Computed values

Compound; Space group; System; Theory; Remark; Result
Mo4S2Se3Te3; P1, #1; Sb dopant on a Te site (Sb_Te) (site 2 of 3), 1 of 6 replaced; r²SCAN+rVV10+SOC; doubtful: it includes the strain energy of another functional's geometry; substitution energy 1.17 eV
cadmium selenide; R3m, #160; neutral Li interstitial (Li_i), supercell size: 24 atoms, chemical potential limit: Se-rich; LDA; doubtful: it includes the strain energy of another functional's geometry; formation energy -0.51 eV
Al6C3N2; R-3m, #166; Se dopant on a C site (Se_C) (6-fold site), 1 of 12 replaced; r²SCAN; -; "lattice constant a 3.303 Å; lattice constant c 40.69 Å; mean distance from the doped site to its 6 nearest neighbours 2.528 Å; change in volume per atom 3.994 %"
scandium arsenate; Cmcm, #63; -; r²SCAN; -; "density 3.966 g/cm³; mean distance to the nearest neighbour 1.750 Å; lattice constant a 5.552 Å; lattice constant b 8.274 Å; lattice constant c 6.704 Å; mean distance from As to its 4 nearest neighbours 1.697 Å"
BeZnSn2As4(100) surface; I-4, #82; 11.4 Å thick; PBEsol; -; surface energy 0.81 J/m2
vacancy-ordered double perovskite rubidium hexabromostannate; Fm-3m, #225; -; GW (G₀W₀@PBEsol); -; calculated band gap 2.99 eV
Y3AlN; Pm-3m, #221; -; r²SCAN+rVV10; -; density of states within about 0.4 eV of the Fermi level 0.378 states/eV per atom
FeCo4; I4/m; (101) surface, 7.6 Å film; LDA; -; magnetic moment 1.95 μB/atom
Mg4SnTe2Se3; Cm; -; HSE06; -; formation energy -1.01 eV/atom
SrBiO2Cl; P21/m, #11; -; r²SCAN+D4; -; formation energy -2.27 eV/atom
Mg3Pd2Ag3; P-62m, #189; neutral H interstitial (H_i), 24-atom simulation cell; r²SCAN+rVV10; -; density of states within about 0.4 eV of the Fermi level 0.299 states/eV per atom
TlAgMnSnBr6; R3, #146; -; PET-OMat-S (machine-learned potential); -; volume 32.1 Å³/atom
tetragonal strontium hafnate; I4/mcm, #140; Rh dopant on a Hf site (Rh_Hf), 1 of 6 replaced; PBEsol+DMFT; -; "largest lasting moment of a d shell in the paramagnet 0.813 μB; largest instantaneous moment of a d shell 1.400 μB"
Fe2Pd6Ag; -; slab model of the (001) surface, ca. 8 Å thick, in the ordered crystal's own setting; rev-vdW-DF2; -; work function 4.60 eV
BaRh2Zn; R3m; (11-20) surface, 10.9 Å film; r²SCAN+SOC; -; work function 3.20 eV
PdAl2; Pnma; Cd substituting for Al (10-fold site), 1 in 16; rev-vdW-DF2; -; density of states within about 0.4 eV of the Fermi level 0.184 states/eV per atom
Cd3SnS4; P4/mmm, #123; neutral S vacancy (V_S) (next to 5 Cd and 1 Sn), pure-element reservoirs, 32-atom supercell; r²SCAN; -; formation energy 2.83 eV
SrMg2As2(11-20) surface; P-3m1, #164; 17.6 Å thick; HSE06; -; surface energy 0.83 J/m2
Sc3Fe2RuSi3; Amm2, #38; -; PBEsol; -; formation energy -0.78 eV/atom
Ag5InSn; P4/mmm; Ga substituting for Sn, 1 in 4; optB88-vdW; doubtful; density of states within about 0.4 eV of the Fermi level 0.370 states/eV per atom
ScRhAs; Pnma; -; r²SCAN; -; "lattice constant a 6.549 Å; lattice constant b 3.992 Å; lattice constant c 7.542 Å; density 7.506 g/cm³; mean distance to the nearest neighbour 2.580 Å; shortest distance between two atoms 2.482 Å"
L12-ordered Au3Cu(311) surface; -; 4.8 Å thick; r²SCAN; -; density of states within about 0.2 eV of the Fermi level 0.277 states/eV per atom
Ba3TaN3; Cmcm, #63; -; SG4; -; hole mass (harmonic mean over directions) 0.699 m_e
V2Ru; P-3m1; (0001) surface, 13.3 Å film; HSE12s; -; calculated band gap 0.00 eV
In2Al4AsPSb4; Cm, #8; -; r²SCAN; -; volume 28.6 Å³/atom
BeZnGe2As4(100) surface; I-4, #82; 13.8 Å thick; r²SCAN+D3(BJ)-ATM; -; electron affinity 4.31 eV
Pb4SnSe4Te; Cm; (010) surface, 8.7 Å film; BEEF-vdW; -; electron affinity 3.79 eV
Zr2PdNiCu2Ga2; P-4m2, #115; neutral Zr vacancy (V_Zr), pure-element reservoirs, 32-atom supercell; r²SCAN+rVV10; -; formation energy 0.83 eV
Y2Pt4ZnGa3; C222, #21; Ge dopant on a Ga site (Ge_Ga) (8-fold site), 1 of 9 replaced; AM05; -; density of states within about 0.4 eV of the Fermi level 0.486 states/eV per atom
NbAuAl(11-20) surface; P-6m2, #187; 6.6 Å thick; PBEsol; -; surface energy 1.89 J/m2
BaCaZnS3; Cmcm, #63; neutral interstitial S (S_i), pure-element reservoirs, 36-atom supercell; PBEsol; -; formation energy 1.26 eV
Cs3CdCl5; I4/mcm; neutral Cs interstitial, 36-atom cell; r²SCAN+D4; -; "net spin moment of the cell 1 μB; largest spin moment on one atom 0.291 μB"